Computed values

At the DFT (r2SCAN) level, the (110) Mg5Hf3 surface [P4/mmm, tetragonal] (slab thickness = 8.8 Å) shows a mean distance to the nearest neighbour of 3.072 Å, a distance between the film's outermost nuclei of 6.752 Å and a shortest distance between two atoms of 2.969 Å.

At the r2SCANh level, LiZn2GaSe4 [I-42m, tetragonal] shows a computed widest gap near the Fermi level of 2.870 eV and a computed gap between filled and empty levels of 2.870 eV.

According to BEEF-vdW, the Au(Pt) defect (12-fold site) in Ti5Pt3 [P-4m2, tetragonal] (substitution level 1/12) has a density of states within about 0.4 eV of the Fermi level of 0.969 states/eV per atom.

According to DFT (r2SCAN), the (0001) surface of Ca4Pt3 [R-3m] (7.9 Å film) has a work function of 2.45 eV.